Simulation summary

O vacancy near the amorphous HfO2/amorphous InGaZnO4 interface, 1.5 Å into the amorphous HfO2 from interface 2, total charge 0, reaction: the O vacancy + H2 → 2 H on its cations by RPBE (remark: one path at one site in one model; the reactants have a lower arrangement; not checked against measurements) -> energy of the initial state relative to the neutral site alone and H2 in the gas 1.17 eV
O vacancy near the amorphous HfO2/amorphous In3GaZn2O8 interface, 2.9 Å into the amorphous In3GaZn2O8 from interface 1, total charge 0, reaction: the O vacancy + H2 → 2 H on its cations by RPBE (remark: one path at one site in one model; the reactants have a lower arrangement; not checked against measurements) -> energy of the initial state relative to the neutral site alone and H2 in the gas 1.39 eV
O vacancy near the SiO2/Si(001) interface (model 2), 1.4 Å into the Si from interface 1, total charge 0, reaction: Si-Si + H2 → Si-H + H-Si by HISS (remark: one path at one site in one model; may include a change elsewhere in the stack; the reactants have a lower arrangement; not checked against measurements) -> energy of the initial state relative to the neutral site alone and H2 in the gas 0.14 eV
a regular Zn-O bond near the interface of amorphous SiO2 on amorphous InGaZnO4 (model 2), 0.1 Å into the amorphous SiO2 from interface 1, total charge 0, reaction: Zn-O + H2 → Zn-H + H-O by HISS (remark: one path at one site in one model; may include a change elsewhere in the stack; not checked against measurements) -> energy of the initial state relative to the neutral site alone and H2 in the gas 0.18 eV, energy of the transition state relative to the neutral site alone and H2 in the gas 1.77 eV, energy of the final state relative to the neutral site alone and H2 in the gas 0.34 eV